Within CCSD(T)//ωB97X-D3(BJ), the gas-phase dissociative electron attachment e⁻ + MoF4Cl → MoF4⁻ + Cl (remark: not checked against measurements; some of this molecule's thresholds have a large triples correction) is found to have a thermodynamic energy threshold E_thr at 0 K of 0.11 eV.
Within B2GP-PLYP-D3(BJ)//ωB97X-D3(BJ), cleavage of the CrOBr–Br bond in gas-phase CrOBr2 (remark: not checked against measurements; spin-contaminated) is found to have a ΔE_diss(0 K) of 3.53 eV.
The reaction Si-N + HBr → Si-Br + H-N of one molecule with one Si-N bond in hydrogenated amorphous silicon carbonitride (SiCN:H) with 39% H (modelled as Si36N22C28H54) (at one 1.77 Å bond picked as typical, with the attacked Si bonded to 1 N and 3 C, and the leaving N to 3 Si at angles of 113° and 119° to the bond) was studied in r2SCAN+rVV10 (remark: this method missed its lab check on reaction energies; the glass is a bond-switching model), where its reaction energy relative to the gas-phase molecule and the pristine glass (negative = exothermic) equals 0.77 eV.
Within r2SCAN-D4//ωB97X-D3(BJ), the gas-phase dissociative electron attachment e⁻ + SiOCl(OH) → SiCl(OH)⁻ + O (remark: not checked against measurements) is found to have a thermodynamic energy threshold E_thr at 0 K of 5.11 eV.
Within transition-state theory on optB88-vdW//r2SCAN+rVV10, WF6 adsorbed on a full inhibitor layer of bis(dimethylamino)dimethylsilane (bound by SiMe2(NMe2)2 → SiC4H12N* + C2H6N*; 1.1 per nm²) on bare TiN(100) surface (1.78 nm² slab cell, gas phase at 10 Pa) (remark: not checked against measurements; with estimated vibrations) is found to have a log10(equilibrium coverage) of the molecularly adsorbed species at 400 °C, as a fraction of sites and with reactions neglected of 0.0.
Si on N's site next to a vacancy of N in β-Si3N4 (space group P63/m) (on the N site with 3 Si neighbours at a mean 1.74 Å and the N site with 3 Si neighbours at a mean 1.74 Å, net spin 0 μB at charge 0 and 1 μB at charge -1, in a metastable form at charge 0) was studied in HSE06 (remark: one charge is never the lowest (negative U)), where its total mass-weighted distortion ΔQ (0/-1) equals 2.09 amu^½ Å and its ΔR_max between charge states 0 and -1 equals 0.18 angstrom.
The reaction Al* + 3 F* + CH4(g) → Al vacancy + AlF2(CH3)(g) + HF(g) at a top Al atom (originally bonded to 4 F and 2 O) on amorphous AlOF (with surface reconstruction, 1.39 nm² surface cell) was studied in HSE06-D3(BJ)//r2SCAN+rVV10 (remark: r2SCAN+rVV10 missed its lab check on which materials etch; one site of one small amorphous model), where its overall reaction energy per removed atom equals 6.91 eV.
the aqueous cleavage of the Si-Ge bond of Si(GeH3)(OH)2-GeH3 (a cluster model of SiGe) by water (helped by ethylenediamine) (3 further explicit waters, etchant at 1 mol/L, associative path) was studied in ωB97M-V/SMD//B3LYP-D4 (remark: this method missed its lab check), where its electronic energy of the pre-reaction complex with respect to the separated reactants equals -63.3 kJ mol⁻¹, its ΔEel(separated reactants → TS1, Si–O formation + H transfer) equals -22.7 kJ mol⁻¹, its relative electronic energy of the first intermediate (adduct, separated reactants = 0) equals -46.9 kJ mol⁻¹, its electronic energy of the second transition state (Si–Ge bond breaking with hydrogen transfer) with respect to the isolated reactants equals -43.2 kJ mol⁻¹, its relative electronic energy of the second intermediate (bond cleaved, new group at the center, separated reactants set to zero) equals -90.2 kJ mol⁻¹ and its electronic energy of the third transition state (hydrogen transfer) with respect to the separated reactants equals -56.8 kJ mol⁻¹.
Within r2SCAN+rVV10, the reaction SrH2* → Sr vacancy + SrH2(g) at a top Sr atom (originally bonded to 7 F) on SrF2(111) (1.29 nm² cell) (remark: not checked against measurements) is found to have an energy change on desorption of the etch product of 6.41 eV.
Within r2SCAN, an O atom (bonded to 4 In; 3.10 Å from the defect) at interstitial H (charge -1; as H on metal; nearest metals Ga at 1.5 Å, Ga at 3.0 Å, In at 3.0 Å, Ga at 3.1 Å and Ga at 3.2 Å) in a-In-Ga-O (cation ratio In:Ga = 3:1) (remark: not checked against measurements; a learned potential made the glass; usually not the lowest form at this charge; without the cell's charged background, about 0.2 eV higher per unit of positive charge; with the core hole its sign may differ) is found to have an initial-state O 1s core-level shift (CLS) from the mean O binding energy in the defect-free film of 0.39 eV and an initial-state O 1s core-level binding energy shift relative to the same atom in the defect-free structure of 0.02 eV.
a single Cu adatom at a B step (with a triangular microfacet) of Pt(111) was studied in transition-state theory on RPBE with PBEsol's prefactor (remark: the same calculation in r2SCAN+rVV10 missed its lab check on barriers; the program warned about an electronic state), where its hopping rate per path along the step edge, at its foot, at 25 °C equals 1.9e+08 s⁻¹, its hopping rate per path along the step edge, at its foot, at 100 °C equals 1.2e+09 s⁻¹, its hopping rate per path along the step edge, at its foot, at 250 °C equals 1e+10 s⁻¹ and its hopping rate per path along the step edge, at its foot, at 400 °C equals 3.3e+10 s⁻¹.
the gas-phase dissociative ionization e⁻ + Fe(C4H6) → Fe + 1,3-C4H6⁺ + 2 e⁻ (ligand: butadiene) was studied in B2GP-PLYP-D3(BJ)//ωB97X-D3(BJ) (remark: not checked against measurements), where its thermodynamic energy threshold E_thr at 0 K equals 9.44 eV.
W on Ga's site in zinc-blende GaAs (space group F-43m) (charge +1, 2 unpaired electrons) was studied in PBEsol, where its radial distance R of the 4 nearest As atoms from W equals 2.44 angstrom and its W–As stretching force constant for the 4 nearest As neighbors equals 10.2 eV/Å².
Within DD-PBE0, the +2 charge state of the peroxide created when holes self-trap in amorphous 1:3:2 In-Ga-Zn oxide (on atoms no more than a few Å from an O site at the VB top that originally had one Ga–O bond of 1.82 Å and Zn–O bonds of 1.91 and 2.07 Å) (remark: a learned potential made the glass; not checked against measurements, and a related check on crystals missed; one site in one model) is found to have a (0/+2) CTL below the CBM of 2.60 eV and a (0/+2) CTL above the VBM of 1.48 eV.
SiH3Me adsorbed on α-cristobalite SiO2(101) with 4.9 single silanols per nm² (adsorbed without dissociation, 0.61/nm²) was studied in RPBE-D3//r2SCAN+rVV10 (remark: the same calculation in r2SCAN+rVV10 missed its lab check), where its E_ads (negative for stable adsorption) equals -0.29 eV.
Within r2SCAN, a Ga atom (bonded to 4 O; 3.27 Å from the defect) at interstitial H (charge -1; as H on metal; nearest metals Zn at 1.6 Å, Zn at 1.8 Å, Ga at 2.8 Å, Ga at 2.9 Å and Ga at 3.1 Å) in a-Ga-Zn-O (cation ratio Ga:Zn = 1:2) (remark: such values missed their lab check; a learned potential made the glass; usually not the lowest form at this charge) is found to have a gallium-71 quadrupolar coupling C_Q of 6.7 MHz and an asymmetry parameter of the nuclear quadrupole interaction of 0.81.
A H–Sb defect pair (H_{i}–Sb_{Si}) in diamond cubic silicon (minimum-energy configuration at every charge state) was studied in DD-r2SCAN (remark: the pair may not be bound), where its P_min (q = +2, EF at VBM), lowest principal value of the elastic dipole tensor Pij (P > 0 for expansion) equals 11.5 eV, its second-largest principal value of the elastic dipole tensor Pij at q = +2 with the Fermi level at the valence band edge (positive sign for expansion) equals 11.7 eV and its largest elastic dipole eigenvalue at charge +2, Fermi energy at the valence-band maximum (positive if the lattice expands) equals 15.8 eV.
A vacancy–Ti defect pair (Vac_{C}–Ti_{Si}) in 4H-silicon carbide (hk configuration, C(h) and Si(k) sites, total magnetic moment 0 μ_B for q = 0 and 1 μ_B for q = -1) was studied in r2SCAN (remark: the spin is unsure), where its total mass-weighted distortion ΔQ (0/-1) equals 1.24 amu^½ Å and its ΔR_max between charge states 0 and -1 equals 0.10 angstrom.
Within rev-vdW-DF2, an ordered monolayer of C6H6O (R-OH → RO* + ½ H2, R = phenyl) on Cu(111) (clean surface) (remark: not checked against measurements; a small difference, which magnifies errors) is found to have an incremental reaction energy per added molecule (3.64 → 4.55 nm⁻², negative if exothermic) of -0.8 eV and an incremental reaction energy per added molecule (4.55 → 5.21 nm⁻², negative if exothermic) of 0.8 eV.
Within LC-ωPBE-D3(BJ)/SMD//B3LYP-D4, aqueous-phase Si–C scission by OH⁻ in the Si(OH)3-CH2SiH3 cluster model of SiC or SiCO (1 further explicit water, etchant at 1 mol/L, associative path) (remark: this method missed its lab check; the change with temperature is unreliable; with so few waters the separated reactants lie too high, so the etchant seems too reactive) is found to have a log10(k_Eyring/s⁻¹) per bond at 80 °C with 1 mol/L etchant of -1.7.
An O atom (bonded to 1 In and 2 Ga at 1.87 to 2.08 Å) in amorphous phase of In-Ga-Zn-O with 1:4:1 cation stoichiometry (defect-free, melt-quenched sample 2) was studied in LAK on r2SCAN geometries (remark: such values missed their lab check; a learned potential made the glass), where its ¹⁷O quadrupole coupling constant (C_Q) equals 5.29 MHz.
the gas-phase ion-pair formation e⁻ + Ir(C5Me5) → Ir⁻ + C5Me5⁺ + e⁻ was studied in B2GP-PLYP-D3(BJ)//ωB97X-D3(BJ) (remark: not checked against measurements; a ground state's spin is unsure), where its thermodynamic energy threshold E_thr at 0 K equals 8.58 eV.
Within r2SCAN+rVV10, wurtzite Al0.75Sc0.25N with Si on 12.5% of the cation sites and compensating vacancies on 4.17% of the cation sites (stress-free, one quasi-random Al28Sc12Si6N48 cell) is found to have a volume per cation of 22.10 Å³, a c/a ratio of 1.525 and a mean wurtzite internal parameter u of 0.4006.
AlCl3 adsorption on fluorinated rutile-phase TiO2(110) (5.2 F_t and 5.2 F_br per nm²) (adsorbed without dissociation, 0.87/nm²) was studied in r2SCAN+rVV10 (remark: the gap nearly closes, so it's sensitive to the cell and method; the surface is metastable, as it has a lower form), where its Bader charge on the adsorbate (net, positive for electron loss) equals 0.08 e and its VL shift upon adsorption equals 1.19 eV.